Calculated properties

[DFT-PBEsol] niobium tin sulfide NbSn2S6 (space group R-3): density of states N(E) averaged over approximately EF ± 0.2 eV = 0.273 states/eV per atom
[DFT-PBEsol] barium strontium rhodium oxide BaSr2RhO5 (space group Immm): density of states N(E) averaged over approximately EF ± 0.2 eV = 0.433 states/eV per atom, largest local spin magnetic moment μ_spin = 0.000 Bohr magnetons
[DFT-HSE06] Sc6Ru5Sn intermetallic (space group Immm), (0 0 1) facet, 13.5 Å thick film: density of states N(E) averaged over approximately EF ± 0.2 eV = 0.530 states/eV per atom
[r2SCAN-L] La8Ag2Al intermetallic (space group C2/m), (1 1 0) facet, 4.9 Å thick film: density of states N(E) averaged over approximately EF ± 0.2 eV = 1.778 states/eV per atom